Computed values

[HSEsol] lead tin zinc sulfide Pb3Sn2ZnS6 (space group P4mm), at 1.5 GPa: computed direct gap Eg,dir = 0.443 eV